Computed values

| compound | space group | theory | theoretical least direct gap [eV] |
|---|---|---|---|
| Rb2Cd2O3 | P21/c, no. 14 | HSE06 hybrid DFT | 1.95 |
| CsCl-type caesium fluoride | Pm-3m, no. 221 | HSE06 hybrid DFT | 7.99 |